DFT results

Task: estimate the r2SCAN meta-GGA result for the (11-21) surface of MnCuP in P-62m.
Answer: specific surface energy 0.88 J/m^2

Q: What does r2SCAN meta-GGA give for Be2AlO2N in R3m?
A: The total magnetic moment per atom is 0.00 μB per atom.

Task: estimate the r2SCAN+U+rVV10 result for FeScSb2O6 in P-1.
Answer: density ρ 5.00 g/cm^3 and formation energy ΔEcp relative to the most competing phases 67 meV/atom

Q: What does G₀W₀@HSE06 give for Cs2Ba2OTe2 in I4/mmm?
A: The minimum direct G0W0 band gap (HSE06 starting point) is 4.49 eV and the excess of the smallest direct quasiparticle bandgap over the fundamental one in one-shot GW from HSE06 is 0.00 eV.

Task: estimate the rev-vdW-DF2 result for LiSn2As2 in R3m.
Answer: total magnetic moment per atom 0.00 μB per atom

Q: What does r2SCAN meta-GGA give for SrGePN3 in P3_121?
A: The total magnetic moment per atom is 0.00 μB per atom.

Task: estimate the a test of r2SCAN+U's magnetic order (no splitting calculated) result for paramontroseite vanadium dioxide.
Answer: HSE06-calculated average altermagnetic (AM) splitting of opposite-spin bands 0.000 eV

Q: What does r2SCAN meta-GGA give for Sc2MoN4 in Pmma?
A: The average volume per atom is 12.6 Å³ per atom.